Calculated properties

Within PBEsol, V3Nb2HfN6 (P312, no. 149) is found to have a computed band gap of 0.00 eV.

Within PET-MAD-S 1.6 (machine-learned potential), ordered Mo0.5W1.5Ta (P4/mmm, no. 123) is found to have a formation energy of -0.06 eV/atom.